DFT results

We ran HSE06 hybrid DFT on rock-salt NaBr (Fm-3m) and found that its computed VBM–CBM gap is 5.3 eV. In experiments on it, the band gap is 7.5 eV (rock-salt, approximate). We ran DFT-LDA on the Al2CS (11-20) surface (P3m1) (6.9 Å thick film) and found that its computed VBM–CBM gap is 1.5 eV. When the GaAl3PSb3 (010) surface (Cm) (10.6 Å thick film) is calculated with HSE06 hybrid DFT, the computed VBM–CBM gap is 1.1 eV. We ran HSE06 hybrid DFT on the (0001) surface of K3P (P63/mmc) (15.2 Å film) and found that its computed VBM–CBM gap is 0.7 eV.